DFT results

| Formula | Space group | Theory | Remark | Mixing enthalpy with respect to Pmn21 BiTaO4 and Pmn21 BiNbO4 [meV/atom] |
|---|---|---|---|---|
| ordered BiTa0.5Nb0.5O4 | Pm | PBEsol0 | doubtful: it includes the strain energy of another functional's geometry | -0.706 |